DFT results

r2SCAN on r2SCAN+rVV10 geometries gives the adsorbed product of the step O-H* + Ti(NMe2)4 → O-Ti(NMe2)3* + HNMe2 on hydroxylated bixbyite Y2O3(111), with 3.1 bridging OH per nm² (coverage 0.52 per nm²) (remark: the product may have lower forms) a change in vacuum level on adsorption (after minus before) of -0.08 eV.
r2SCAN on r2SCAN+rVV10 geometries gives reacted Cl2 (split into Cl (on In) and Cl (on As)) on bare In$_{0.5}$Ga$_{0.5}$As(110) surface (θ = 0.69 nm⁻²) (remark: the alloy is an ordered stand-in; other products may be lower) a change in vacuum level on adsorption (after minus before) of 0.49 eV.
r2SCAN on r2SCAN+rVV10 geometries gives intact adsorbed NbCl5 on hydroxylated monoclinic HfO2(-111), with 2.3 terminal OH and 2.3 bridging OH per nm² (coverage 0.76 per nm²) (remark: a bond of the surface opens) a change in vacuum level on adsorption (after minus before) of 0.59 eV.
r2SCAN on r2SCAN+rVV10 geometries gives intact adsorbed H2S on hydroxylated m-ZrO$_2$(-111) at a bridging OH coverage of 4.5 nm⁻² (θ = 0.75 nm⁻²) (remark: at best metastable, as a reacted form is lower) a change in vacuum level on adsorption (after minus before) of -0.05 eV.
r2SCAN on r2SCAN+rVV10 geometries gives intact adsorbed MeNH2 on α-cristobalite SiO2(101) with 4.9 single silanols per nm² (coverage 0.61 per nm²) a change in vacuum level on adsorption (after minus before) of -0.41 eV.
r2SCAN on r2SCAN+rVV10 geometries gives the adsorbed product of the step (O)2AlCl* + H2O → (O)2Al(OH)* + HCl (earlier: AlCl3 monomer binds at O-H and loses Cl as HCl, then the grafted group loses Cl as HCl to another O-H) on surface-hydroxylated (0001) α-Al$_2$O$_3$ (areal density of bridging OH = 15.3 nm⁻²) (θ = 0.73 nm⁻²) (remark: the product may have lower forms) a change in vacuum level on adsorption (after minus before) of 0.59 eV.
r2SCAN on r2SCAN+rVV10 geometries predicts that the adsorbed product of the step O-HfCl3* + H2O → O-HfCl2(OH)* + HCl (earlier: HfCl4 binds at O-H and loses Cl as HCl) on amorphous InGaZnO4 with 6.9 OH per nm² (coverage 0.86 per nm²) (remark: one small patch, and a learned potential made the glass; the surface is metastable, as it has a lower form; the product may have lower forms) has a change in vacuum level on adsorption (after minus before) of 1.16 eV.
r2SCAN on r2SCAN+rVV10 geometries gives the adsorbed product of the step OH* + H2O2 → OOH* + H2O on hydroxylated anatase TiO2(001), with 4.7 terminal OH per nm² (coverage 0.78 per nm²) (remark: the real surface's full reconstruction is left out; the product may have lower forms) a change in vacuum level on adsorption (after minus before) of -0.09 eV.
r2SCAN on r2SCAN+rVV10 geometries predicts that reacted ClF3 (split into ClF2 (on In and O) and F (on In)) on bare bixbyite In2O3(111) (coverage 0.56 per nm²) (remark: other products may be lower) has a change in vacuum level on adsorption (after minus before) of 0.19 eV.
r2SCAN on r2SCAN+rVV10 geometries gives the adsorbed product of the step O-H* + O-Hf(NMe2)3* → (O)2Hf(NMe2)2* + HNMe2 (earlier: Hf(NMe2)4 binds at O-H and loses NMe2 as HNMe2) on amorphous Ta2O5 with 4.7 OH per nm² (coverage 0.79 per nm²) (remark: one small patch, and a learned potential made the glass; the surface is metastable, as it has a lower form; the product may have lower forms) a change in vacuum level on adsorption (after minus before) of -0.30 eV.
r2SCAN on r2SCAN+rVV10 geometries gives the adsorbed product of the step N-H* + Sb(NMe2)3 → N-Sb(NMe2)2* + HNMe2 on β-Si$_3$N$_4$(0001) (6.0 NH$_2$/nm², 6.0 NH/nm²) (θ = 0.67 nm⁻²) (remark: the product may have lower forms) a change in vacuum level on adsorption (after minus before) of 0.12 eV.
r2SCAN on r2SCAN+rVV10 geometries predicts that reacted SOCl2 (split into ClOS (on Si) and Cl (on Si)) on H/Si(111) (1 ML, one H on each top Si) (θ = 0.87 nm⁻²) (remark: other products may be lower) has a change in vacuum level on adsorption (after minus before) of 0.32 eV.
r2SCAN on r2SCAN+rVV10 geometries gives the adsorbed product of the step O-H* + Si2Cl6 → O-Si(SiCl3)Cl2* + HCl (SiCl3 = trichlorosilyl) on AlN(10-10), with one OH on each top Al and one H on each top N (coverage 1.08 per nm²) (remark: the surface is metastable, as it has a lower form; the product may have lower forms) a change in vacuum level on adsorption (after minus before) of 0.54 eV.
r2SCAN on r2SCAN+rVV10 geometries gives the adsorbed product of the step O-H* + ZrCp(NMe2)3 → O-Zr(C5H5)(NMe2)2* + HNMe2 on hydroxylated β-Ga$_2$O$_3$(010) surface with 5.8 terminal and 5.8 bridging OH groups per nm² (θ = 0.73 nm⁻²) (remark: the product may have lower forms) a change in vacuum level on adsorption (after minus before) of -0.45 eV.
r2SCAN on r2SCAN+rVV10 geometries predicts that reacted SiH2Cl2 (split into ClH2Si (on La and O) and Cl (on La)) on unfunctionalized (0001) face of hexagonal La$_2$O$_3$ (θ = 0.83 nm⁻²) (remark: other products may be lower) has a change in vacuum level on adsorption (after minus before) of 0.63 eV.
r2SCAN on r2SCAN+rVV10 geometries gives intact adsorbed SiH2Cl2 on MgO with a hydroxylated (111) face carrying bridging OH at an areal density of 13.1 nm⁻² (θ = 1.09 nm⁻²) (remark: at best metastable, as a reacted form is lower; a bond of the surface opens) a change in vacuum level on adsorption (after minus before) of 2.77 eV.
r2SCAN on r2SCAN+rVV10 geometries predicts that intact adsorbed W(CO)6 on bare GaN(10-10) (coverage 1.01 per nm²) (remark: at best metastable, as a reacted form is lower) has a change in vacuum level on adsorption (after minus before) of -0.29 eV.
r2SCAN on r2SCAN+rVV10 geometries gives intact adsorbed H2O on Si$_{0.5}$Ge$_{0.5}$(100)-p(2×2) (clean, asymmetric-dimer model) (θ = 0.82 nm⁻²) (remark: one random arrangement of the alloy) a change in vacuum level on adsorption (after minus before) of -0.58 eV.
r2SCAN on r2SCAN+rVV10 geometries gives reacted hexafluoroacetylacetone (enol) (split into C5HF6O2 (on Zn) and H (on O)) on hydroxylated hexagonal (wurtzite) ZnO(10-10) with terminal OH at 3.0, bridging OH at 3.0 and H$_2$O at 3.0 per nm² (θ = 0.75 nm⁻²) (remark: other products may be lower) a change in vacuum level on adsorption (after minus before) of 0.10 eV.
r2SCAN on r2SCAN+rVV10 geometries gives the adsorbed product of the step O-H* + AlMe2(OiPr) → O-AlMe(OiPr)* + CH4 on (2×1)-reconstructed Ge(100) surface with one Ge–OH and one Ge–H per dimer, all Ge–OH on the same side of the row (θ = 0.78 nm⁻²) (remark: the product may have lower forms) a change in vacuum level on adsorption (after minus before) of 0.03 eV.